DFT results

1. amorphous Ga-Zn oxide (Ga:Zn = 2:1), Ga atom (neighbours O at 1.90, 1.91, 1.94, 1.94 and 1.94 Å; nearest metal Ga at 2.88 Å; 2.41 Å from the defect) at interstitial H (charge +1; as a hydroxyl; nearest metals Zn at 2.3 Å, Ga at 2.4 Å, Ga at 2.9 Å, Zn at 3.0 Å and Ga at 3.1 Å): HSE06 on r²SCAN geometries (remark: such values missed their lab check; a learned potential made the glass; includes a lasting rearrangement of the glass) ⁷¹Ga quadrupolar coupling constant C_Q -13.2 MHz, asymmetry parameter η of the electric field gradient tensor 0.76
2. amorphous-phase Ga2O3, Ga atom (bonded to 4 O; 3.38 Å from the defect) at an O vacancy (charge 0; the missing O was bonded to 3 Ga; nearest metals Ga at 1.4 Å, Ga at 1.7 Å, Ga at 2.3 Å, Ga at 3.3 Å and Ga at 3.4 Å): HSE06 on r²SCAN geometries (remark: such values missed their lab check; a learned potential made the glass; includes a lasting rearrangement of the glass; the sign means little, as η is near 1) ⁷¹Ga quadrupolar coupling constant C_Q 20.8 MHz
3. amorphous InGaO_x (In/Ga = 1/5), Ga atom (bonded to 5 O; 3.05 Å from the defect) at interstitial H (charge -1; as H on metal; nearest metals Ga at 1.6 Å, In at 2.1 Å, Ga at 3.0 Å, Ga at 3.0 Å and Ga at 3.3 Å): LAK on r²SCAN geometries (remark: such values missed their lab check; a learned potential made the glass; usually not the lowest form at this charge) ⁷¹Ga quadrupolar coupling constant C_Q 23.4 MHz
4. amorphous InGaO_x (In/Ga = 1/2), Ga atom (bonded to 4 O at 1.82 to 1.89 Å), defect-free, quenched sample 6: HSE06 on r²SCAN geometries (remark: such values missed their lab check; a learned potential made the glass) ⁷¹Ga quadrupolar coupling constant C_Q 24.6 MHz
5. amorphous multicomponent oxide with In, Ga and Zn cations in a mole ratio of 1:4:1, Ga atom (bonded to 5 O; 2.72 Å from the defect) at interstitial H (charge +1; as a hydroxyl; nearest metals Ga at 2.4 Å, Ga at 2.4 Å, Ga at 2.7 Å, In at 3.1 Å and Ga at 3.1 Å): r²SCAN (remark: such values missed their lab check; a learned potential made the glass) ⁷¹Ga quadrupolar coupling constant C_Q -9.3 MHz, asymmetry parameter η of the electric field gradient tensor 0.10
6. amorphous GaZnO_x (Ga/Zn = 5/1), Ga atom (bonded to 5 O at 1.86 to 2.15 Å), defect-free, quenched sample 3: HSE06 on r²SCAN geometries (remark: such values missed their lab check; a learned potential made the glass) ⁷¹Ga quadrupolar coupling constant C_Q -14.6 MHz
7. amorphous In-Ga-Zn oxide (In:Ga:Zn = 2:3:1), Ga atom (bonded to 4 O; 3.10 Å from the defect) at interstitial H (charge +1; as a hydroxyl; nearest metals In at 2.5 Å, In at 2.6 Å, In at 2.8 Å, In at 2.9 Å and Ga at 3.1 Å): r²SCAN (remark: such values missed their lab check; a learned potential made the glass) ⁷¹Ga quadrupolar coupling constant C_Q 15.7 MHz, asymmetry parameter η of the electric field gradient tensor 0.32